crystal, space group, case, functional, remark, calculated smallest direct gap [eV]
YScSi2O7, C2, -, PBEsol, -, 4.939
TaNb2N3, R32, -, PBE0, "doubtful: the k-points may have missed a band edge, or a crossing of bands", 0.644
AgInCl4, C2/m, -, HSE06@PBE, -, 3.366
CdSnF6, "R-3, rhombohedral", +1.5% biaxial strain in the (0001) plane, PBE0, -, 6.703